First-principles data

BEEF-vdW predicts that hexagonal KAgSe (P6₃/mmc, hexagonal) has a formation energy per atom of -0.7 eV atom⁻¹.